We ran ωB97M-V//r2SCAN+rVV10 on the ligand transfer F* + HI → I* + HF, which hands I to a top Hf atom (originally bonded to 6 F) on amorphous HfF$_{4}$ (1.39 nm² cell) (remark: r2SCAN+rVV10 missed its lab check on barriers; one site of one small amorphous model) and found that its activation energy from the adsorbed state is 0.69 eV, its transition state energy with respect to the separated reactants is 0.23 eV, its E$_{a}$,rev (from the adsorbed products) is 0.39 eV and its maximum energy climb along the path through desorption, from any state to a later one is 0.76 eV.
We ran PBEsol on the band of the scissor of NH2 bonded to Hf (one mode per cell) at the reacting site after the step O-HfBr3* + NH3 → O-HfBr2(NH2)* + HBr (earlier: HfBr4 binds at O-H and loses Br as HBr) on α-cristobalite SiO2(101) with 4.9 single silanols per nm² (1.6 nm² cell) (remark: such values missed their lab check in r2SCAN+rVV10; another conformer than in r2SCAN+rVV10; the product may have lower forms) and found that its band position (harmonic approximation) is 1463 cm-1.
We ran HSE06-D3(BJ)//r2SCAN+rVV10 on a neutral Sn atom on Al's site in clean AlN(11-20) (1.07 nm² cell) (remark: its k-points omit Γ, so the gap may be too wide; the reference has a trapped carrier, so it depends on that one's depth) and found that its calculated gap of the thin slab with its surface states (with Sn in the fifth atomic layer) is 0.81 eV, its highest occupied level of the slab (with Sn in the fifth atomic layer, relative to vacuum) is -3.30 eV and its lowest unoccupied level of the slab (with Sn in the fifth atomic layer, relative to vacuum) is -2.49 eV.
When a bilayer of ZrSSe (S-Zr-Se from the bottom) on ZrSSe (Se-Zr-S from the bottom) in AcB AcB stacking (sites lettered from the bottom, anions in capitals) is calculated with rev-vdW-DF2 (remark: not checked against measurements), the interlayer shear phonon frequency with the layers treated as rigid is 18.0 cm-1 and the rigid-layer breathing mode frequency is 36.9 cm-1.
When the reaction N2H4 → NHNH2* + H* (dissociative adsorption) on clean (10$\bar{1}$0) surface of GaN (0.99 nm² cell) is calculated with r2SCAN+rVV10, the net Bader charge of the reacting Ga atom at the saddle point is 1.65 e and the net Bader charge of the reacting H atom at the saddle point is 0.50 e.
When an O atom (bonded to 3 Ga; 3.82 Å from the defect) at interstitial H (charge -1; as a hydroxyl; nearest metals Zn at 2.5 Å, Ga at 2.5 Å, Zn at 2.6 Å, Ga at 2.8 Å and Ga at 3.0 Å) in a-GaZnO (Ga:Zn = 5:1) is calculated with HSE06 on r2SCAN geometries (remark: such values missed their lab check; a learned potential made the glass; metals trap two of the electrons), the ¹⁷O quadrupole coupling constant (C_Q) is 6.49 MHz.
When HfO$_{2}$ in the antipolar Pbca structure, dual-substituted on the cation sublattice with 12.5% Y and 6.25% Mo (stress-free, one quasi-random Hf26Y4Mo2O64 cell) is calculated with PBEsol (remark: not checked against measurements), the E − E_Pca2_1 is -5.5 meV per formula unit.
We ran rev-vdW-DF2 on the elementary step CH$_{3}$CH$_{2}$OH* → CH$_{3}$CHOH* + H* on the Rh(111) surface precovered by 2.5 Me-amd nm⁻² (1.57 nm² cell, Me-amd: N,N'-dimethylacetamidinate) and found that its C-H bond length in the transition state (breaking bond) is 1.57 Å, its modulus of the imaginary harmonic frequency of the transition structure on a rigid slab is 654 cm-1, its q$_{ads}$(TS), net Bader charge is -0.06 e and its ZPE correction to E$_{a}$,fwd is -0.16 eV.
We ran r2SCAN+rVV10//rev-vdW-DF2 on the reaction Pt(CH3)3(Cp)* → Pt(CH3)3* + (Cp)* on Pt(111) (remark: the same calculation in rev-vdW-DF2 missed its lab check; only an estimate, as no saddle converged) and found that its activation barrier relative to the adsorbed reactant is 0.49 eV and its transition-state energy referenced to the vapour-phase reactant is -1.17 eV.
We ran PBEsol at r2SCAN's lattice on H$_{i}$ in hexagonal germanium dioxide (charge +1, C1 symmetry, local vibrational mode: the 3rd highest of 3, a bend or wag of H across its bond to O, in a phonon gap) (remark: its lab check passed, but had no case like this) and found that its harmonic wavenumber ν̃ is 761 cm-1.
When the reaction In-O + HCl → In-Cl + H-O of one molecule with one In-O bond in a-In$_{2}$O$_{3}$ (at one 2.27 Å bond picked as typical, with the attacked In bonded to 5 O, and the leaving O to 4 In at angles of 89°, 92° and 115° to the bond) is calculated with PBE0-D3(BJ) on r2SCAN+rVV10 geometries (remark: a learned potential made the glass; the molecule falls apart with no barrier), the calculated band gap E$_{g}$ of the simulation cell (Γ point, product) is 2.87 eV.
When the reaction Hf* + 4 F* + 2 CH4(g) → Hf vacancy + HfF2(CH3)2(g) + 2 HF(g) at a top Hf atom (originally bonded to 6 F) on ($\bar{1}$11) HfF$_{4}$ surface (1.78 nm² cell) is calculated with rev-vdW-DF2//r2SCAN+rVV10 (remark: r2SCAN+rVV10 missed its lab check on which materials etch), the overall reaction energy per atom removed is 6.92 eV.